Calculated properties

| formula | system | theory | remark | min. Rh-Rh bond distance [Å] | length of the longest rhodium–rhodium bond [Å] | substrate–adsorbate bond distance d(Rh–Cl) [Å] |
|---|---|---|---|---|---|---|
| pristine Rh(111) | surface Rh atom (bonded to 9 Rh, and to Cl of the adsorbate; level with the adsorbate-free surface's top heavy atom; one of 4 alike) beside intact adsorbed WCl5, coverage 1.01 per nm² | r2SCAN+rVV10 | includes a rearrangement of the slab; may be in another magnetic state; at best metastable, as a reacted form is lower | 2.64 | 2.72 | 2.60 |